Simulation summary

HSE06 run on interstitial O near the a-SiO2/a-InGaZnO4 interface, 2.9 Å into the amorphous InGaZnO4 from interface 2, bonded to 2 O + 1 Zn at charge +2, bonded to 1 In + 1 Si + 2 Zn at charge -2 (remark: one site in one model; the glass itself may hold the carrier; its depth differs with its charge; this method missed its lab check) finished: Et − Ev (+2/+1), a-InGaZnO4 = 0.74 eV, CTL (+2/+1) depth below the a-InGaZnO4 CBM = 1.89 eV, Et − Ev (+2/+1), a-SiO2 = 1.91 eV, CTL (+2/+1) depth below the a-SiO2 CBM = 5.57 eV
HSE06 run on O vacancy with added H near the amorphous Al2O3/amorphous InGaZnO4 interface, z = 0.2 Å into amorphous InGaZnO4, with z = 0 at interface 1 (remark: one site in one model; a metastable level; the passivant doesn't stay bonded at the defect; its depth differs with its charge; this method missed its lab check) finished: Et − Ev (+2/+1), a-InGaZnO4 = 1.29 eV
r2SCAN run on O vacancy near the amorphous HfO2/amorphous InGaZnO4 interface, z = 6.3 Å into amorphous InGaZnO4, with z = 0 at interface 1 (remark: one site in one model; a metastable level in HSE06; the glass itself may hold the carrier; includes a wider rearrangement of the stack; the same calculation in HSE06 missed its lab check) finished: Et − Ev (+1/0), a-InGaZnO4 = 0.84 eV